First-principles data

* tetragonal molybdenum disilicide [I4/mmm, no. 139], Ga dissolved, rich limits from the elemental reference phases or the onset of spontaneous vacancy formation, neglecting secondary compound phases: r2SCAN (remark: this method missed its lab check; may not be converged with the cell's size; this route is in doubt) Mo-rich equilibrium activation enthalpy of diffusion via V_Si, with its most stable site as the zero of energy 2.49 eV, Q (V_Si mechanism, equilibrium, Si-rich, from the most stable site) 3.20 eV
* hexagonal niobium disilicide [P6222, no. 180], Pt dissolved, rich limits from the elemental reference phases or the onset of spontaneous vacancy formation, neglecting secondary compound phases: r2SCAN (remark: this method missed its lab check) Nb-rich equilibrium activation enthalpy of diffusion via V_Si, with its most stable site as the zero of energy 2.19 eV, Q (V_Si mechanism, equilibrium, Si-rich, from the most stable site) 3.53 eV